Calculated properties

amorphous SiO2 with 2.1 OSiMe3 and 2.1 OH per nm², with adsorbed HfI4 (adsorbed without dissociation, 0.69/nm²) was studied in rev-vdW-DF2//r²SCAN+rVV10 (remark: not checked against measurements; distant slab atoms move, so it may depend on the cell's size; one small patch, and a learned potential made the glass; the surface is metastable, as it has a lower form), where its adsorption energy (negative if bound) equals -1.00 eV.